Simulation summary

| Compound | Symmetry | Case | Theory | Remark | Fermi velocity averaged over the Fermi surface [×10⁵ m/s] |
|---|---|---|---|---|---|
| beta-MgPd3 | - | r2SCAN-relaxed structure | DFT-PBEsol | - | 5.49 |
| orthorhombic ZrPtGe | Pnma | structure optimized with r2SCAN, axes chosen so that c > a > b | DFT-PBEsol | its Fermi surface is small, so slight doping could change this greatly | 3.16 |
| skutterudite NiSb3 | - | r2SCAN-relaxed structure | DFT-PBEsol | - | 4.95 |
| tetragonal La2InGe2 | P4/mbm | r2SCAN-relaxed structure | DFT-HSE06 | - | 5.61 |
| Li4La3Ge4 | Immm | r2SCAN structure, axes a < b < c | LAK | - | 4.57 |
| hexagonal CaPdPb | P-62m | r2SCAN-relaxed structure | LAK | - | 6.01 |
| orthorhombic CaPtAl | Pnma | structure optimized with r2SCAN, axes chosen so that c > a > b | r²SCAN + SOC | - | 4.86 |
| hexagonal Lu5Si3C | P63/mcm | r2SCAN-relaxed structure | DFT-PBEsol | - | 2.88 |
| TlCu4S3 | P4/mmm | r2SCAN structure | DFT-r2SCAN | - | 2.86 |
| hcp ruthenium | - | r2SCAN-relaxed structure | DFT-PBEsol | - | 7.31 |
| tetragonal PdCu4 | P42/m | r2SCAN-relaxed structure | LAK | - | 8.51 |
| tetragonal ScNi2Si2 | I4/mmm | r2SCAN-relaxed structure | DFT-HSE06 | - | 6.50 |
| tetragonal LuNi4As2 | P42/mnm | r2SCAN-relaxed structure | DFT-r2SCAN | - | 3.05 |
| tetragonal BaGa4 | I4/mmm | r2SCAN-relaxed structure | LAK | - | 9.19 |
| orthorhombic LuCoC2 | Amm2 | structure optimized with r2SCAN, axes chosen so that c > b > a | LAK | - | 3.06 |
| NaCu4S4 | P-3m1 | r2SCAN structure | DFT-r2SCAN | - | 4.66 |
| Hf2PbC | P63/mmc | r2SCAN structure | DFT-HSE06 | - | 8.65 |
| tetragonal CaCu2P2 | I4/mmm | r2SCAN-relaxed structure | DFT-HSE06 | - | 5.04 |
| orthorhombic HfCoP | Pnma | structure optimized with r2SCAN, axes chosen so that c > a > b | DFT-HSE06 | its Fermi surface is small, so slight doping could change this greatly | 3.65 |
| orthorhombic LuPt2Si | Pnma | structure relaxed with r2SCAN, axes chosen so that a > b > c | DFT-HSE06 | - | 5.02 |
| rhombohedral La2CCl | R-3m | r2SCAN-relaxed structure | DFT-r2SCAN | - | 5.37 |
| cubic Li2MgPb | Fm-3m | r2SCAN-relaxed structure | LAK | - | 10.1 |
| Zr7P4 | C2/m | r2SCAN structure, axes b < c < a | DFT-PBEsol | - | 2.36 |
| tetragonal Y2MgCu2 | P4/mbm | r2SCAN-relaxed structure | DFT-PBEsol | - | 3.55 |